Simulation summary

ferroelectric orthorhombic (Pca2_1) Hf0.5Zr0.5O2(111) sandwiched between short-circuited Pt(111) electrodes, 10-cation-layer film, cation-ordered, strained fcc Pt electrodes matching the film, abrupt single domain, cubic fluorite taken as zero polarization, at the interface behind the polarization vector by r2SCAN+rVV10 (remark: not checked against measurements; an electrode reconstructed) -> areal density of contacts from the film's O to the electrode's Pt 6.6 per nm², shortest length of contacts from the film's O to the electrode's Pt 2.02 Å, mean length of contacts from the film's O to the electrode's Pt 2.10 Å, areal density of contacts from the film's Hf to the electrode's Pt 13.3 per nm², shortest length of contacts from the film's Hf to the electrode's Pt 3.05 Å, mean length of contacts from the film's Hf to the electrode's Pt 3.45 Å